Formula; System; Method; Remark; Result
isolated Ne⁰–Ne⁰ atom pair; lowest electronic state found, spin-unrestricted; scalar-relativistic CCSD(T); unlike r2SCAN's; "number of spin-up minus spin-down electrons with the atoms 0.35 Å apart 0.00; number of spin-up minus spin-down electrons with the atoms 0.4 Å apart 0.00"
isolated Li⁰–Fe⁰ atom pair; lowest electronic state found, spin-unrestricted; scalar-relativistic MP2; unlike r2SCAN's; "number of spin-up minus spin-down electrons with the atoms 1.1 Å apart 1; number of spin-up minus spin-down electrons with the atoms 1.2 Å apart 1"
isolated Sc⁰–Pt⁰ atom pair; lowest electronic state found, spin-unrestricted; scalar-relativistic r2SCAN; -; "number of spin-up minus spin-down electrons with the atoms 0.3 Å apart 5; number of spin-up minus spin-down electrons with the atoms 0.35 Å apart 1; number of spin-up minus spin-down electrons with the atoms 0.4 Å apart 1; number of spin-up minus spin-down electrons with the atoms 0.45 Å apart 1; number of spin-up minus spin-down electrons with the atoms 0.5 Å apart 3; number of spin-up minus spin-down electrons with the atoms 0.6 Å apart 3"
isolated C⁰–Pd⁰ atom pair; lowest electronic state found, spin-unrestricted; scalar-relativistic r2SCAN; -; "number of spin-up minus spin-down electrons with the atoms 1 Å apart 0.00; number of spin-up minus spin-down electrons with the atoms 1.1 Å apart 0.00; number of spin-up minus spin-down electrons with the atoms 1.2 Å apart 0.00; number of spin-up minus spin-down electrons with the atoms 1.3 Å apart 0.00; number of spin-up minus spin-down electrons with the atoms 1.4 Å apart 0.00; number of spin-up minus spin-down electrons with the atoms 1.5 Å apart 0.00"
an isolated pair of neutral Mo and Bi atoms; lowest electronic state found, spin-unrestricted; scalar-relativistic ωB97M-V; unlike r2SCAN's; "number of spin-up minus spin-down electrons with the atoms 0.5 Å apart 3; number of spin-up minus spin-down electrons with the atoms 1.5 Å apart 1"
an isolated pair of neutral Sn and Lu atoms; lowest electronic state found, spin-unrestricted; scalar-relativistic r2SCAN; -; "number of spin-up minus spin-down electrons with the atoms 1.5 Å apart 1; number of spin-up minus spin-down electrons with the atoms 1.6 Å apart 1; number of spin-up minus spin-down electrons with the atoms 1.8 Å apart 1; number of spin-up minus spin-down electrons with the atoms 2 Å apart 1; number of spin-up minus spin-down electrons with the atoms 2.2 Å apart 1; number of spin-up minus spin-down electrons with the atoms 2.4 Å apart 1"
isolated Y⁰–Sn⁰ atom pair; lowest electronic state found, spin-unrestricted; scalar-relativistic r2SCAN; -; "number of spin-up minus spin-down electrons with the atoms 0.3 Å apart 5; number of spin-up minus spin-down electrons with the atoms 0.35 Å apart 5; number of spin-up minus spin-down electrons with the atoms 0.4 Å apart 3; number of spin-up minus spin-down electrons with the atoms 0.45 Å apart 3; number of spin-up minus spin-down electrons with the atoms 0.5 Å apart 5; number of spin-up minus spin-down electrons with the atoms 0.6 Å apart 3"
isolated Cl⁰–W⁰ atom pair; lowest electronic state found, spin-unrestricted; scalar-relativistic PBE0; unlike r2SCAN's; number of spin-up minus spin-down electrons with the atoms 1.4 Å apart 3